First-principles data

Formula & Space group & Case & Method & AMSET input longitudinal modulus [GPa] \\
\hline
Tl3AsS3 & R3m & temperature: 600, bands: hse06, carriers: electrons, doping: 19 & strained cells' stresses (r²SCAN+rVV10) & 39 \\